ordered Cd0.5Hg0.5Se0.5Te0.5 (Pm), [001] axis strained uniaxially by +0.8% by r2SCAN => volume 32.3 Å³ per atom
Ti4CN2O (P2/m) by PBEsol => formation energy -1.90 eV per atom
In2 Mg1 S3 Se1 (P1) by PBEsol => mean electronic relative permittivity 5.923, long-wavelength refractive index (mean over directions) 2.434
Co1 Mg1 Mn3 O8 (P63mc) by SevenNet-l3i5 (machine-learned potential) (remark: not the ground state) => shear modulus (Hill average) 50.39 GPa, Young's modulus (Hill average) 133.7 GPa, elastic constant C11 239.5 GPa, elastic constant C12 113.1 GPa, elastic constant C13 81.37 GPa, elastic constant C33 158.8 GPa
Ge1 Rh2 Zn1 (P4/mmm) by SCAN => calculated band gap 0.00 eV
Y2Se2Te (Immm) by vdW-DF-C09 => formation energy -1.82 eV per atom
F1 H1 O1 Zn1 (Pmn21) by r2SCAN+D3(BJ)-ATM => energy relative to the R3m structure -14.12 meV/atom
Ca1 O3 V1 (R-3c) by MS-PBEl => density of states within about 0.2 eV of the Fermi level 0.349 states/eV per atom